Computed values

CuBr (110)/InGaP2 (112) [zincblende (110)] interface, coincidence cell 2
functional: r²SCAN+rVV10 with dielectric-dependent hybrid r²SCAN band edges
remark: not checked against measurements
valence offset (film less substrate): -0.41 eV
conduction offset (film less substrate): 0.37 eV

Bi4Ge3O12 (110)/cubic CdSe (110) interface
functional: r²SCAN+rVV10 with HSE06 band edges
valence offset (film less substrate): -1.45 eV

cubic CdSe (100)/HfS2 (0001) interface
functional: r²SCAN+rVV10 with HSE06 band edges
valence offset (film less substrate): 1.25 eV
conduction offset (film less substrate): 0.80 eV

ferroelectric orthorhombic HfO2 (210)/SiSe2 (100) interface
functional: r²SCAN+rVV10 with HSE06 band edges
valence offset (film less substrate): -1.16 eV
conduction offset (film less substrate): 2.22 eV

BeTe (110)/AlGaAs2 (112) [zincblende (110)] interface, coincidence cell 2
functional: r²SCAN+rVV10 with dielectric-dependent hybrid r²SCAN band edges
remark: not checked against measurements
valence offset (film less substrate): -0.11 eV
conduction offset (film less substrate): 0.76 eV

AlP (110)/SrZnO2 (101) interface
functional: r²SCAN+rVV10 with HSE06 band edges
valence offset (film less substrate): 0.85 eV
conduction offset (film less substrate): -0.74 eV

cubic CdS (100)/GaAs (100) interface, coincidence cell 2
functional: r²SCAN+rVV10
valence offset (film less substrate): -1.00 eV

As2O5 (100)/AlSb (100) interface
functional: r²SCAN+rVV10 with HSE06 band edges
valence offset (film less substrate): -3.91 eV
conduction offset (film less substrate): -1.68 eV

LaSF (001)/Sr3Ti2O7 (001) interface
functional: r²SCAN+rVV10 with HSE06 band edges
valence offset (film less substrate): -0.75 eV
conduction offset (film less substrate): -1.85 eV

Sr3Sn2O7 (100)/orthorhombic BaTiO3 (100) interface
functional: r²SCAN+rVV10 with HSE06 band edges
valence offset (film less substrate): -0.37 eV
conduction offset (film less substrate): 0.25 eV

ZnSnAs2 (110)/CdSnP2 (110) interface
functional: r²SCAN+rVV10
remark: not checked against measurements
valence offset (film less substrate): 0.40 eV
conduction offset (film less substrate): -0.16 eV

Mg2Si (110)/YPO4 (100) interface
functional: r²SCAN+rVV10 with HSE06 band edges
valence offset (film less substrate): 4.76 eV
conduction offset (film less substrate): -2.57 eV

RbLaSe2 (10-11)/BaMg2Sb2 (0001) interface
functional: r²SCAN+rVV10 with HSE06 band edges
valence offset (film less substrate): -1.48 eV
conduction offset (film less substrate): 0.23 eV

Ia-3 Y2O3(110) on R3m InSe(0001)
functional: r²SCAN+rVV10 with HSE06 band edges
valence offset (film less substrate): -0.63 eV
conduction offset (film less substrate): 3.92 eV

CrBr3 (0001)/WS2 (0001) interface
functional: r²SCAN+rVV10 with HSE06 band edges
valence offset (film less substrate): -2.03 eV
conduction offset (film less substrate): -0.53 eV

Pb2ZrTiO6 (110) [perovskite (100)]/Sb2Se3 (100) interface
functional: r²SCAN+rVV10 with HSE06 band edges
valence offset (film less substrate): -0.48 eV

CdZnTe2 (100) [zincblende (110)]/cubic LaAlO3 (110) interface
functional: r²SCAN+rVV10 with HSE06 band edges
valence offset (film less substrate): 2.66 eV
conduction offset (film less substrate): -0.67 eV

PbTe (111)/PtS2 (0001) interface
functional: r²SCAN+rVV10 with HSE06 band edges
valence offset (film less substrate): 0.93 eV

SiC (110) [F-43m]/B6As (10-11) interface
functional: r²SCAN+rVV10 with HSE06 band edges
valence offset (film less substrate): 0.09 eV
conduction offset (film less substrate): -1.08 eV

RuP2 (010)/AlP (111)A interface
functional: r²SCAN+rVV10 with HSE06 band edges
valence offset (film less substrate): 0.16 eV
conduction offset (film less substrate): -1.06 eV

I-42d MgGeAs2(110) on I-42d AgGaSe2(110), fit 3
functional: r²SCAN+rVV10 with dielectric-dependent hybrid r²SCAN band edges
remark: this method missed its lab check
valence offset (film less substrate): 0.41 eV
conduction offset (film less substrate): 0.49 eV

Li3Sb (110)/Tl2BeF4 (001) interface
functional: r²SCAN+rVV10 with HSE06 band edges
valence offset (film less substrate): 4.40 eV
conduction offset (film less substrate): 0.36 eV

Ba2NF (0001)/CaF2 (111) interface
functional: r²SCAN+rVV10 with HSE06 band edges
valence offset (film less substrate): 6.86 eV
conduction offset (film less substrate): -0.80 eV

Ca2AsI (10-14)/RbAu (110) interface
functional: r²SCAN+rVV10 with HSE06 band edges
valence offset (film less substrate): -0.63 eV
conduction offset (film less substrate): 1.30 eV

Gd3Ga5O12 (110)/AgAlSe2 (101) interface
functional: r²SCAN+rVV10 with HSE06 band edges
remark: 4f levels left out
valence offset (film less substrate): -2.54 eV
conduction offset (film less substrate): 0.35 eV

P-4m2 AlInP2(112) [zincblende (110)] on P-4m2 InGaP2(112) [zincblende (110)], fit 2
functional: r²SCAN+rVV10 with dielectric-dependent hybrid r²SCAN band edges
remark: not checked against measurements
valence offset (film less substrate): -0.30 eV
conduction offset (film less substrate): 0.17 eV

AlInAs2 (112) [zincblende (110)]/ZnGeAs2 (110) interface, coincidence cell 2
functional: r²SCAN+rVV10 with dielectric-dependent hybrid r²SCAN band edges
remark: not checked against measurements
valence offset (film less substrate): -0.28 eV
conduction offset (film less substrate): 0.33 eV

Sb2S3 (100)/Si3Ge (112) [diamond structure (110)] interface
functional: r²SCAN+rVV10 with HSE06 band edges
valence offset (film less substrate): -1.02 eV
conduction offset (film less substrate): -0.06 eV

CeO2 (110)/Zn2V2O7 (021) interface
functional: r²SCAN+rVV10 with HSE06 band edges
valence offset (film less substrate): -0.08 eV
conduction offset (film less substrate): -0.06 eV

BeO (11-20)/BaTiF6 (11-20) interface
functional: r²SCAN+rVV10 with HSE06 band edges
valence offset (film less substrate): 2.85 eV
conduction offset (film less substrate): 5.81 eV

Ge (100)/BeO (10-10) interface
functional: r²SCAN+rVV10 with HSE06 band edges
valence offset (film less substrate): 4.70 eV
conduction offset (film less substrate): -4.22 eV

Sb2Se3 (100)/IrP3 (110) interface
functional: r²SCAN+rVV10 with HSE06 band edges
valence offset (film less substrate): -1.01 eV
conduction offset (film less substrate): -0.37 eV